* LiTi2As3O12 (R-3c): r²SCAN + SOC valence-band spin-splitting energy 0.00 meV, k-linear spin-splitting coefficient of the valence band 0.00 eV Å, spin splitting Δ_CB 0.00 meV, conduction-band spin-splitting constant α 0.00 eV Å
* Nb7Mg5La3Ba9O36 (Pmm2): r2SCAN volume per atom 13 Å³/atom
* Bi2AgSc (P4/nmm): r²SCAN+rVV10 mean Sc Bader volume 13.5 Å3, mean Ag Bader volume 21.3 Å3, mean Bi Bader volume 31.1 Å3
* YbBO3 (R-3c): r2SCAN per-atom electron population of the occupied O(2p) states 4.9, occupied O 2p band center relative to the valence band maximum -3.01 eV
* In5MgSc2 (Amm2): r2SCAN 450 nm reflectance 56 %, 550 nm reflectance 64 %, 633 nm reflectance 66 %, 650 nm reflectance 66 %
* Pt4CrCa2Ge3 (P-4m2): r2SCAN ρλ along the worst axis 136 ×10⁻¹⁶ Ω m²
* CdNi4Tb (F-43m): r2SCAN volume per atom 14 Å³/atom
* Li3VSiO4(CO3) (P21/m): r²SCAN+U shifted to the HSE06 gap static index of refraction (electronic only) 1.68, electronic contribution to the dielectric constant 2.83, 589 nm refractive index 1.70, long-wavelength birefringence 0.068, birefringence at a wavelength of 589 nm 0.074, ν_d 47